Crystal	Space group	Case	Theory	Result
(110)-oriented GaNb3O9 surface	Pmc21	terminated by 2 O over Ga and O	r²SCAN	outer atoms move out from slab middle (O) 0.08 Å
(010)-oriented WMo2 surface	Fmmm	terminated by WMo2 over WMo2	r²SCAN	outer atoms move out from slab middle (W) -0.08 Å; outer atoms move out from slab middle (Mo) -0.09 Å
(111)-oriented La3Ga2Sn3 surface	Cmcm	terminated by GaSn over LaSn	r²SCAN	outer atoms move out from slab middle (Sn) -0.16 Å; outer atoms move out from slab middle (Ga) -0.11 Å
EuAuIn4	Cmcm	(001) surface, ending in half a plane of In over In and EuAuIn	r²SCAN	outer atoms move out from slab middle (In) -0.43 Å
ScZr2N3	P-3m1	(10-11) surface, ending in half a plane of Sc over N	r²SCAN	outer atoms move out from slab middle (Sc) -0.13 Å
(11-1)-oriented TaVO4 surface	P21/c	terminated by O over TaVO2	r2SCAN+U	outer atoms move out from slab middle (O) -0.02 Å
(110)-oriented alpha-NiMoO4 surface	-	terminated by a half-occupied layer of O over Mo	r2SCAN+U	outer atoms move out from slab middle (O) 0.04 Å
(11-1)-oriented Rb3BP2 surface	C2/c	terminated by Rb over P	r2SCAN+rVV10	outer atoms move out from slab middle (Rb) -0.27 Å
(001)-oriented TiW surface	P21/m	terminated by Ti3W over 4 W	r²SCAN	outer atoms move out from slab middle (Ti) -0.04 Å; outer atoms move out from slab middle (W) -0.14 Å
(100)-oriented TiVN2 surface	P4/mmm	terminated by a half-occupied layer of VN over TiN	r²SCAN	outer atoms move out from slab middle (V) -0.33 Å; outer atoms move out from slab middle (N) -0.14 Å
(102)-oriented SrIrO4 surface	Pbcm	terminated by O over O and O	r²SCAN	outer atoms move out from slab middle (O) -0.16 Å
(20-1)-oriented V10Mn surface	C2/m	terminated by V over V, V, V, V and Mn	r²SCAN	outer atoms move out from slab middle (V) -0.06 Å
(0001)-oriented Nb2CP MAX phase surface	-	terminated by a half-occupied layer of P over Nb	r²SCAN	outer atoms move out from slab middle (P) -0.04 Å
(10-10)-oriented CaSnTeO6 surface	P-31c	terminated by Sn (out of SnTe) over 2 O, 2 O, Te (out of SnTe) and 2 O	r²SCAN	outer atoms move out from slab middle (Sn) -0.31 Å
Ag3SbSe2S2	C2	(100) surface, ending in Ag over Se	r2SCAN+rVV10	outer atoms move out from slab middle (Ag) -0.88 Å
(001)-oriented SnS2O6F2 surface	P21/c	terminated by O over F	r2SCAN+rVV10	outer atoms move out from slab middle (O) -0.10 Å
(11-2)-oriented MgMo2O7 surface	P21/c	terminated by O (out of 3 O) over O (out of MoO2), a half-occupied layer of O, O, MoO (out of MoO2), MoO, 2 O (out of 3 O) and MgO	r²SCAN	outer atoms move out from slab middle (O) -0.05 Å
MgHfZn4	P6/mmm	(10-12) surface, ending in Zn over Zn and MgHf	r²SCAN	outer atoms move out from slab middle (Zn) -0.29 Å
(101)-oriented Lu2TiO5 surface	Pnma	terminated by O over Ti, Lu, O, 2 O, O, O, Ti, Lu, LuO and O	r²SCAN	outer atoms move out from slab middle (O) -0.40 Å
Ag2MgGeTe4	I-42m	(001) surface, ending in half a plane of Ag over 2 Te	r2SCAN+rVV10	outer atoms move out from slab middle (Ag) -1.31 Å
YSc4O	Cmcm	(021) surface, ending in Y over Sc	r²SCAN	outer atoms move out from slab middle (Y) 0.28 Å
AgCuZrTe3	C2/m	(20-1) surface, ending in Te over Te and Zr	r2SCAN+rVV10	outer atoms move out from slab middle (Te) -0.07 Å
(010)-oriented La3Au4Al2 surface	C2/m	terminated by La3Au4Al2 over La3Au4Al2	r²SCAN	outer atoms move out from slab middle (Au) -0.12 Å; outer atoms move out from slab middle (Al) 0.12 Å
Sm3MnAlS7	P63	(11-20) surface, ending in Sm over SmS2	r²SCAN	outer atoms move out from slab middle (Sm) -0.44 Å
NbMoO4	Cmmm	(111) surface, ending in 2 O over NbMo	r2SCAN+U	outer atoms move out from slab middle (O) -0.02 Å
(110)-oriented Cd3ZnO4 surface	Pmn21	terminated by ZnO over CdO	r²SCAN	outer atoms move out from slab middle (Zn) -0.38 Å; outer atoms move out from slab middle (O) 0.06 Å
(101)-oriented Th2AlH4 surface	I4/mcm	terminated by H over Th	r²SCAN	outer atoms move out from slab middle (H) 0.11 Å
(0001)-oriented La5Ti4O15 surface	P-3c1	terminated by La over 3 O	r²SCAN	outer atoms move out from slab middle (La) -0.31 Å
YVO2(SeO3)2	Aem2	(110) surface, ending in O over O and O	r²SCAN	outer atoms move out from slab middle (O) 0.20 Å
(20-1)-oriented RuSi surface	C2/m	terminated by Si over Ru	r²SCAN	outer atoms move out from slab middle (Si) -0.21 Å
(01-12)-oriented CoMoF6 surface	R-3	terminated by a half-occupied layer of F over 2 F and CoMo	r2SCAN+U	outer atoms move out from slab middle (F) 0.01 Å
(10-10)-oriented Hf3Al3C5 surface	P63/mmc	terminated by Al2C (out of Hf2Al2C3) over AlC2 (out of Hf2Al2C4), 2 Hf (out of Hf2Al2C3), Al2C3 (out of Hf2Al2C3), Hf2AlC2 (out of Hf2Al2C4), Hf2C2 (out of Hf2Al2C3) and Hf2Al2C3	r²SCAN	outer atoms move out from slab middle (Al) -0.16 Å; outer atoms move out from slab middle (C) 0.05 Å